{"compound": "MgPt8", "space_group": "I4/mmm", "system": "Ag substituting for Pt (next to 1 Mg and 11 Pt), 1 in 24", "method": "DFT-PBEsol", "substitution energy [eV]": 0.48}
{"compound": "ScPt2Zn2Ga2(0001) surface", "space_group": "#166", "system": "13.8 Å thick film", "method": "r2SCAN+SOC", "work function [eV]": 4.07}
{"compound": "HfV2O6", "space_group": "#12", "method": "MACE-MPA-0 (machine-learned potential)", "shear modulus (Hill average) [GPa]": 36.92, "Young's modulus (Hill average) [GPa]": 100.3, "Poisson's ratio (Hill average)": 0.358, "longitudinal speed of sound in a polycrystal [km/s]": 5.863, "transverse speed of sound in a polycrystal [km/s]": 2.754, "elastic Debye temperature [K]": 380.5}
{"compound": "LaPt4", "space_group": "#139", "method": "optB88-vdW", "density of states within about 0.4 eV of the Fermi level [states/eV per atom]": 1.032}
{"compound": "InAlAsSb", "space_group": "Pmn21", "system": "(100) surface, 10.8 Å film", "method": "hybrid DFT (HSE06)", "calculated smallest direct gap [eV]": 1.781}
{"compound": "CaScSb", "space_group": "I4/mmm", "method": "SevenNet-0 (machine-learned potential)", "remark": "without LO-TO splitting", "top optical phonon [cm-1]": 172}
{"compound": "YPtSn", "space_group": "P-62m", "system": "(10-10) surface, 19.3 Å film", "method": "hybrid DFT (HSE06)", "density of states within about 0.2 eV of the Fermi level [states/eV per atom]": 0.358}
{"compound": "Nb3Mo4", "space_group": "#160", "system": "neutral Nb-site vacancy (site 3 of 3), 28-atom simulation cell", "method": "DFT (r2SCAN)", "density of states within about 0.4 eV of the Fermi level [states/eV per atom]": 0.696}
{"compound": "Ge5C", "space_group": "#164", "system": "neutral interstitial C, 36-atom simulation cell", "method": "DFT (r2SCAN)", "remark": "doubtful: the moment doesn't fit the electron count, so bands are partly filled on this k-mesh", "calculated gap between filled and empty levels [eV]": 0.000}
{"compound": "FeCoNi(110) surface", "space_group": "#123", "system": "3.5 Å thick film", "method": "MACE-MPA-0 (machine-learned potential)", "surface energy [J/m2]": 2.19}
{"compound": "Sr2Pt4Ga3Bi", "space_group": "#21", "system": "neutral Bi on the Ga site (5-fold site), 30-atom simulation cell", "method": "DFT-PBEsol", "density of states within about 0.4 eV of the Fermi level [states/eV per atom]": 0.452}
{"compound": "LiAlSi2O6", "space_group": "C2/c", "system": "(001) surface, 9.8 Å film", "method": "HISS", "ionization energy [eV]": 8.09}
{"compound": "Fe3AlSi2", "space_group": "P4/mmm", "system": "(110) surface, 7.8 Å film", "method": "DFT-PBEsol", "surface energy [J/m2]": 2.43}
{"compound": "SrMn2Sb2", "space_group": "#164", "system": "Si substitutional on Sb, substitution level 1/12", "method": "DFT (r2SCAN)", "remark": "doubtful", "net spin moment of the cell [μB]": 0.111, "largest spin moment on one atom [μB]": 4.362}
{"compound": "Hf5Pt3", "space_group": "#193", "system": "neutral Hf-site vacancy (5-fold site), 32-atom simulation cell, Hf-rich chemical potentials", "method": "hybrid DFT (HSE06)", "remark": "doubtful: it includes the strain energy of another functional's geometry", "defect formation energy [eV]": 3.82}
{"compound": "Mg2Cd4SSe5", "space_group": "#1", "method": "HLE17", "mean electron mass [m_e]": 0.21}